First-principles data

Within r2SCAN on HSE06 geometries, vanadium (V, which isn't a vacancy) on Si's site in 4H-SiC (P63mc) (4H polytype, charge -1, spin 1, on the quasi-cubic site of Si, about C3v symmetry, nucleus: Si with 4 C at 1.88 to 1.90 Å, 4.39 Å from the atom with the most spin, mean of 3 alike) (remark: the isotropic part lacks core polarization) is found to have an isotropic ²⁹Si hyperfine coupling a of -1.09 MHz and an axial ²⁹Si hyperfine coupling b (A∥ = a + 2b) of -0.17 MHz.